Calculated properties

binary-encounter-Bethe (BEB) theory on Hartree-Fock orbitals with an ωB97M-V threshold predicts that gaseous Sn(SH) (name: (sulfanyl)tin) (remark: not checked against measurements) has a total electron ionization cross section at 50 eV of 9.21 Å², a total electron ionization cross section at 70 eV of 8.87 Å², a total electron ionization cross section at 100 eV of 7.97 Å², a total electron ionization cross section at 200 eV of 5.66 Å², a total electron ionization cross section at 500 eV of 3.06 Å² and a total electron ionization cross section at 1000 eV of 1.79 Å².
r²SCAN-D4/SMD//B3LYP-D4 predicts that the aqueous reaction Si(NHSiH3)2F-NHSiH3 + OH⁻ (Si–N scission, SiN_x cluster model) (with 3 extra explicit water molecules and 1 M etchant, via an associative route) (remark: this method missed its lab check; the change with temperature is unreliable; ωB97M-V's Si-N barriers are far below those from measured etch rates) has a log10 k (Eyring, per bond, k in s⁻¹, 80 °C, 1 M etchant) of 4.3.
LAK on r²SCAN geometries gives a Zn atom (neighbours O at 1.92, 1.98, 2.05 and 2.17 Å; nearest metal Ga at 2.82 Å; 2.34 Å from the defect) at an O vacancy holding one H (charge 0; as H on metal; the missing O was bonded to 1 Ga and 2 Zn; nearest metals Ga at 1.6 Å, Zn at 1.7 Å, Zn at 2.3 Å, Ga at 3.2 Å and Ga at 3.4 Å) in a-GaZnO (Ga:Zn = 1:1) (remark: not checked against measurements; a learned potential made the glass; the isotropic part lacks core polarization; this form is never the stable one in HSE06) an A_iso(⁶⁷Zn) of -5.0 MHz, a ⁶⁷Zn hyperfine coupling Axx (smallest-magnitude principal value) of -3.6 MHz, a principal ⁶⁷Zn hyperfine coupling constant of intermediate magnitude of -5.7 MHz and a ⁶⁷Zn hyperfine tensor eigenvalue of greatest magnitude of -5.9 MHz.
rev-vdW-DF2 gives the reaction CO* → C* + O* on Si-terminated C49-TiSi2(021) (axes a < c < b) (remark: not checked against measurements) a reaction energy relative to isolated adsorbed species, without coadsorbate interactions of -1.69 eV.